Simulation summary

At the DFT (PBE) level, AlBa<sub>2</sub>SbO<sub>6</sub> (P4/mmm) (remark: doubtful) shows a directional harmonic mean hole mass ⟨1/m<sub>h</sub>*⟩⁻¹ of 1.413 mₑ.

At the SCAN level, SnCa<sub>2</sub>O<sub>4</sub> (Pbam) (remark: doubtful) shows a directional harmonic mean hole mass ⟨1/m<sub>h</sub>*⟩⁻¹ of 1.979 mₑ.